| Formula | Space group | System | Functional | Isotropic HFCC for ¹³C [MHz] | Axial component b of the carbon-13 hyperfine tensor (A∥ = a + 2b) [MHz] | Voronoi spin population of the atom [electrons] |
|---|---|---|---|---|---|---|
| 3C-CSi | F4̄3m | copper substituting for silicon, 3C polytype, charge +1, spin 1, about C3v symmetry, nucleus: C with 4 Si at 1.88 to 1.89 Å, 4.76 Å from the atom with the most spin, mean of 6 alike | DD-PBE0 on HSE06 geometries | 5.22 | 2.21 | 0.038 |